Calculated properties

crystal  symmetry  case  functional  remark  result  experiment
tetragonal Cu2PdSi  P4/mmm  -  PET-OMat-S (machine-learned potential)  -  energy of formation -0.21 eV/atom  -
tetragonal Ba2CaMoO6  I4/m  -  SCAN+rVV10  -  energy of formation -3.07 eV/atom  -
orthorhombic Ag2AlBaMg  F222  F222 order  N12  doubtful: it includes the strain energy of another functional's geometry  energy of formation -0.11 eV/atom  -
cubic perovskite NbO3Sr  -  +0.8% biaxial strain in the (111) plane  TM  -  density of states within about 0.2 eV of the Fermi level 0.250 states/eV per atom; energy relative to the unstrained cell 1.215 meV/atom; mean in-plane stress, positive in tension 2.017 GPa  -
ZrNbMn2  P4/mmm  -  r2SCAN  doubtful  mean Fermi velocity 4.058 10⁵ m/s  -
Nb2V2S5Se3  P3m1  at 3 GPa  HSE06+D3(BJ)  -  largest spin moment on one atom 1.301 μB  -
tetragonal Hf2Si  I4/mcm  -  HSE06  -  energy of formation -0.81 eV/atom  formation enthalpy = -0.65 eV/atom (298 K)
tetragonal GaIn4P5  I-4  -  vdW-DF-C09  -  mean electron mass 0.05 m_e  -
YAlSi2  P-3m1  -  LDA  -  calculated band gap 0.00 eV  -
cubic Si3Zr  Pm-3m  -  PBEsol  -  energy of formation -0.25 eV/atom  -
Sc5Co4Pb  P4/mmm  -  HSE06  doubtful: it relaxed to a cell whose proportions differ from the given one's by over 8%  volume 18.1 Å³/atom  -
monoclinic MoO4Pt  P2/c  -  PBEsol  -  density of states within about 0.4 eV of the Fermi level 0.383 states/eV per atom  -
MgScIr4  F-43m  +0.5% uniaxial strain along [111]  HSE06  -  volume 16.4 Å³/atom  -
rhombohedral C4VWZr2  R-3m  -  LDA  -  density of states within about 0.2 eV of the Fermi level 0.393 states/eV per atom  -
tetragonal Ga4V5  I4/mmm  -  PBEsol  -  density of states within about 0.2 eV of the Fermi level 0.525 states/eV per atom  -
trigonal C3NbTiW  P3m1  -  HSE12s  -  density of states within about 0.2 eV of the Fermi level 0.276 states/eV per atom  -
orthorhombic BiCa2CdSb  Cmc21  -  PBEsol  -  energy of formation -0.75 eV/atom  -
orthorhombic Pt2SrZn3  Cmcm  -  PET-OMat-S (machine-learned potential)  -  shear modulus (Hill average) 30.71 GPa; Young's modulus (Hill average) 82.04 GPa; energy relative to the P6/mmm structure -6.60 meV/atom; Poisson's ratio (Hill average) 0.336; longitudinal speed of sound in a polycrystal 3.603 km/s; transverse speed of sound in a polycrystal 1.792 km/s  -
orthorhombic CaIrLaNi  Amm2  -  vdW-DF-cx  -  energy of formation -0.37 eV/atom  -
SrCaTi4O8  Amm2  -  PBEsol  -  energy of formation -3.03 eV/atom  -
trigonal AlAs2In2Sb  P-3m1  -1.5% biaxial strain in the (0001) plane, other dimensions held  PBEsol  -  density of states within about 0.2 eV of the Fermi level 0.444 states/eV per atom; energy relative to the unstrained cell 5.007 meV/atom; mean in-plane stress, positive in tension -2.447 GPa  -
monoclinic CoIr7Zn4  C2  -  PBEsol  -  mean distance from the Zn site to its 12 nearest neighbours 2.677 Å  -
tetragonal IrV7  I4/mmm  -  HSE06  -  volume 13.0 Å³/atom  -
trigonal STeTi  P3m1  +3.6% biaxial strain in the (0001) plane, other dimensions held  HSE03  doubtful: the gap is so narrow that the bands may be crossed or inverted  calculated smallest direct gap 0.340 eV  -